| compound | symmetry | functional | enthalpy of formation [eV per atom] |
|---|---|---|---|
| rhombohedral Hf2CN | R-3m | r2SCAN | -1.56 |
| monoclinic RbCrCl3 | Cc | r²SCAN+U | -1.74 |
| tetragonal Ac2MnO4 | I4/mmm | r²SCAN+rVV10 | -3.12 |
| monoclinic PdI2Br | Cc | r²SCAN+rVV10 | -0.26 |